Simulation summary

YIrH6 [R-3m]; PET-OMat-S (machine-learned potential); lowest q = 0 optical phonon frequency ν_opt (minus sign if imaginary) -60.87 cm-1
Cr2O3 [Immm], ↑↑↓; DFT (LDA); magnetic moment 0.4 Bohr magnetons per atom
Zr2Fe2Ir4CoNi3Ga4 [Fmm2]; DFT-PBEsol; cell volume per atom 14 Å3/atom
BaIrPb [P4/nmm], under 4 GPa; DFT-PBEsol; calculated band-gap energy 0.0 eV
Zr5Al3 [I4/mcm]; DFT (r2SCAN); lattice parameter a 11.06 angstrom; length of lattice vector c 5.389 angstrom; crystal density 5.410 g/cc; average nearest-neighbor distance ⟨dNN⟩ 2.845 angstrom; shortest center-to-vertex distance in the Al coordination polyhedron 2.695 angstrom; largest Al–ligand distance in the first coordination shell 3.138 angstrom; vs experiment: a = 11.049, c = 5.396 Å (W5Si3 type); Zr5Al3 (phase not stated): density = 5.392 g/cm³ (X-ray density)
Mo2RhCo [P4/mmm]; DFT (r2SCAN); electronic density of states near the Fermi level (within about 0.2 eV) 0.526 states/eV per atom; average vF 6.244 10⁵ m/s; Hill shear modulus 138.6 GPa; modulus of elasticity (Hill average) 357.0 GPa; stiffness matrix element C11 383.6 GPa; stiffness matrix element C12 263.1 GPa
Ta3Rh5 [Cmmm], biaxial ε∥ = +2.4%, (010) plane; mBEEF; electronic density of states near the Fermi level (within about 0.2 eV) 0.783 states/eV per atom
La4NiPt3Sn2 [Cm], biaxial ε∥ = -1%, (010) plane; LDA (VWN); electronic density of states near the Fermi level (within about 0.2 eV) 0.736 states/eV per atom
PdHBr6 [C2/m]; PBEsol+DMFT; largest lasting magnetic moment of any d shell in the paramagnetic regime 0.024 μ_B; largest instantaneous d-shell moment m_inst 0.990 μ_B; quasiparticle mass renormalization 1.004
In3PAs2 [P-3m1]; PET-OMat-S (machine-learned potential); cell volume per atom 23 Å3/atom
NpO2F2 [R-3m], +2% axial strain in the [11-20] direction; rVV10; calculated band-gap energy 0.3 eV
LuInS3 [Cmc21]; r²SCAN+D3(BJ); cell volume per atom 25 Å3/atom
Sc2Hf3Fe [P63/mmc]; SevenNet-l3i5 (machine-learned potential); lowest q = 0 optical phonon frequency ν_opt (minus sign if imaginary) -65.47 cm-1
Rh2CoAs [I4/mmm]; PBEsol+SOC; electronic density of states near the Fermi level (within about 0.2 eV) 0.633 states/eV per atom; maximum spin magnetic moment on a single atom 1.561 μ_B; maximum magnitude of the site-projected orbital moment 0.124 μ_B
ordered Hf0.5Ti0.5S1.25Se0.75 [Pm]; TM (remark: doubtful: the gap is so narrow that the bands may be crossed or inverted); calculated direct band gap 0.098 eV
BeZn2Se2Te [P3m1]; DFT (LDA) (remark: doubtful: it includes the strain energy of another functional's geometry); ΔHf -0.5 eV/atom
InTe2 [P-3m1], -1% biaxial strain in the (10-10) plane; r²SCAN+SOC; electronic density of states near the Fermi level (within about 0.2 eV) 0.527 states/eV per atom; average vF 7.189 10⁵ m/s
ordered Hf0.5Zr0.5O2 [Pm]; QSGW; calculated band-gap energy 6.3 eV
BaSe2S [P-421m]; r²SCAN+D4; effective mass of electrons 0.51 m0
HfZrIn6 [P4/nmm]; DFT-PBEsol; ΔHf -0.2 eV/atom
LaZrC2 [R-3m]; OFR2; electronic density of states near the Fermi level (within about 0.2 eV) 0.633 states/eV per atom; average vF 4.210 10⁵ m/s
MgVO3 [Cmcm]; AM05; magnetic moment 0.2 Bohr magnetons per atom
YTaO4 [Cmc21], +3% uniaxial deformation along [001], cell otherwise fixed; DFT (r2SCAN); strain-induced change in total energy 8.296 meV/atom; axial stress under uniaxial loading (tensile positive) 6.938 GPa
ordered Mg0.125Zn0.875O [Cm], biaxial ε∥ = -1.6%, (100) plane; PET-OMAD-S+D3(BJ) (machine-learned potential); strain-induced change in total energy 3.031 meV/atom; average in-plane stress (σxx + σyy)/2 (tensile > 0) -2.571 GPa